[transition-state theory on ωB97M-V//r²SCAN+rVV10] SiOCH, modeled as methylated amorphous SiO2 with 2.8 Si-CH3 and 1.4 OH per nm², reaction O-H* + MoO2Cl2 → O-MoO2Cl* + HCl at a full inhibitor layer of butylphosphonic acid (bound by BuPO3H2 + OH* → PC4H10O3* + H2O; 0.7 per nm²), at a gas pressure of 10 Pa, in a 1.45 nm² simulation cell (remark: not checked against measurements; an unconfirmed saddle; one patch of a glass that a learned potential made; the separated products may be too high; the slab may have a lower form; with estimated vibrations): log10(net TOF / s⁻¹) at 250 °C, without competing reactions = -8.3, log10(net TOF / s⁻¹) at 400 °C, without competing reactions = -6.5, log10(net TOF / s⁻¹) at 550 °C, without competing reactions = -5.3
[transition-state theory on r²SCAN+rVV10] NH2/NH-terminated amorphous Si3N4 (4.3 NH2/nm², 4.3 NH/nm²), reaction Mo(CO)6 → Mo(CO)5* + CO at a full inhibitor layer of 1,2,4-triazole (bound by triazole + NH2* → C2H2N3* + NH3; 3.4 per nm²), less one molecule per cell,, at a gas pressure of 10 Pa, in a 1.16 nm² simulation cell (remark: not checked against measurements; its edge-sharing tetrahedra may be unusually reactive; one patch of a glass that a learned potential made; the slab has a lower form; with estimated vibrations): log10(net TOF / s⁻¹) at 150 °C, without competing reactions = -11.8, log10(net TOF / s⁻¹) at 250 °C, without competing reactions = -9.6, log10(net TOF / s⁻¹) at 350 °C, without competing reactions = -8.1
[transition-state theory on r²SCAN+rVV10] clean Ru(0001) surface, reaction MoO2Cl2 → MoO2Cl* + Cl* at a full inhibitor layer of trimethoxy(propyl)silane (bound by Si(nPr)(OMe)3 → SiC6H15O3* + ½ H2; 1.9 per nm²), less one molecule per cell,, at a gas pressure of 10 Pa, in a 1.57 nm² simulation cell (remark: not checked against measurements; an upper limit; with estimated vibrations): log10(net TOF / s⁻¹) at 250 °C, without competing reactions = 4.2, log10(net TOF / s⁻¹) at 400 °C, without competing reactions = 4.2, log10(net TOF / s⁻¹) at 550 °C, without competing reactions = 4.1
[transition-state theory on optB88-vdW//r²SCAN+rVV10] clean W(110) surface, reaction Hf(MeCp)2Me2 → HfC13H15* + H* + H* + CH3* (in which further bonds part too; Hf(MeCp)2Me2 = dimethylbis(methylcyclopentadienyl)hafnium), at a gas pressure of 10 Pa, in a 1.13 nm² simulation cell (remark: r2SCAN+rVV10 missed its lab check on sticking probabilities; a higher saddle may lie on the way; crowded by its periodic images; other bonds change too; the adsorbed molecule has a nearly broken bond; with estimated vibrations): log10(net TOF / s⁻¹) at 150 °C, without competing reactions = 4.1, log10(net TOF / s⁻¹) at 250 °C, without competing reactions = 4.1, log10(net TOF / s⁻¹) at 350 °C, without competing reactions = 4.0, log10(net TOF / s⁻¹) at 450 °C, without competing reactions = 4.0